First-principles data

formula, space group, method, remark, formation energy [eV/atom]
LuZnPTe, "R-3m, rhombohedral", MACE-MPA-0 (machine-learned potential), doubtful: it includes the strain energy of another functional's geometry, -0.8
ordered Ti0.25Zr0.75SSe, "P3m1, trigonal", optB88-vdW, doubtful: it includes the strain energy of another functional's geometry, -1.4